Relaxed structures from a DFT study of the reaction SiH3N(CH3)2* → SiH2N(CH3)2* + H* on Si-terminated PtSi(011) (axes b < a < c) precovered with 6.3 Cl per nm²

They can include metastable forms and reference structures, such as a clean host or a free molecule. Learned potentials proposed many of the starting structures, and made any amorphous part.

A slab (Cl10Pt48Si48), relaxed in rev-vdW-DF2 with the first 48 atoms held:
106
Lattice="13.2958 0 0 -5.9615 11.8844 0 0 0 25" pbc="T T F"
Si 6.135 1.099 6
Si 12.101 1.52 6
Si 1.321 4.07 6
Si 7.286 4.491 6
Si -3.494 7.041 6
Si 2.472 7.462 6
Si 4.988 10.012 6
Si -2.342 10.433 6
Pt 3.877 0.831 6.859
Pt 8.06 2.352 6.859
Pt -0.938 3.802 6.859
Pt 3.245 5.323 6.859
Pt 7.544 6.773 6.859
Pt -1.569 8.294 6.859
Pt 2.729 9.744 6.859
Pt 6.912 11.265 6.859
Pt 10.164 0.376 7.21
Pt 1.167 1.826 7.21
Pt 5.35 3.347 7.21
Pt 9.648 4.797 7.21
Pt 0.535 6.318 7.21
Pt 4.834 7.768 7.21
Pt -4.279 9.289 7.21
Pt 0.019 10.739 7.21
Si 7.906 0.108 8.069
Si 10.422 2.658 8.069
Si 3.091 3.079 8.069
Si 5.607 5.629 8.069
Si -1.723 6.051 8.069
Si 0.793 8.601 8.069
Si 6.758 9.022 8.069
Si -4.021 11.572 8.069
Si 4.608 0.151 9.099
Si 7.124 2.701 9.099
Si -0.206 3.122 9.099
Si 2.31 5.672 9.099
Si 8.275 6.093 9.099
Si -2.505 8.643 9.099
Si 3.461 9.065 9.099
Si 5.977 11.615 9.099
Pt 0.567 0.984 9.958
Pt 4.866 2.433 9.958
Pt 9.049 3.955 9.958
Pt 0.051 5.405 9.958
Pt 4.234 6.926 9.958
Pt 8.533 8.376 9.958
Pt -0.58 9.897 9.958
Pt 3.719 11.347 9.958
Pt 6.95 0.471 10.263
Pt 11.162 1.955 10.301
Pt 2.129 3.44 10.3
Pt 6.365 4.924 10.264
Pt -2.69 6.411 10.271
Pt 1.557 7.916 10.284
Pt 5.808 9.385 10.279
Pt -3.276 10.884 10.264
Si 2.846 1.293 11.104
Si 8.924 1.638 11.102
Si -1.962 4.272 11.082
Si 4.122 4.627 11.091
Si 6.529 7.234 11.082
Si -0.69 7.593 11.077
Si 1.739 10.215 11.132
Si 7.774 10.587 11.121
Si -0.462 1.221 12.228
Si -1.646 10.092 12.236
Si 4.407 10.532 12.235
Si 5.531 1.633 12.263
Si 8.021 4.19 12.3
Si 0.723 4.611 12.282
Si 3.221 7.185 12.296
Si 9.199 7.505 12.278
Pt -3.98 9.788 12.893
Pt 0.318 11.234 12.894
Pt 5.671 3.949 13.041
Pt 10.501 0.911 13.125
Pt 1.505 2.388 13.122
Pt 10.035 5.338 13.06
Pt 0.896 6.925 13.073
Pt 5.221 8.355 13.056
Pt 3.592 0.468 13.165
Pt 7.852 1.933 13.162
Pt -1.225 3.398 13.162
Pt 3.009 4.893 13.18
Pt 7.23 6.362 13.174
Pt -1.788 7.812 13.164
Pt 2.473 9.389 13.276
Pt 6.725 10.884 13.272
Si 3.779 2.741 14.107
Si 9.811 3.103 14.117
Si -0.996 5.69 14.112
Si 4.965 6.12 14.114
Si 7.473 8.693 14.102
Si 0.179 9.091 14.096
Si 0.876 0.505 14.499
Si 3.166 11.367 14.517
Cl 7.541 0.577 15.527
Cl -3.416 11.461 15.538
Cl 4.204 2.571 16.123
Cl 9.515 3.365 16.143
Cl -0.613 5.413 16.12
Cl 4.563 6.36 16.123
Cl 7.882 8.387 16.105
Cl -0.322 9.332 16.09
Cl -0.18 1.208 16.15
Cl 4.205 10.686 16.183
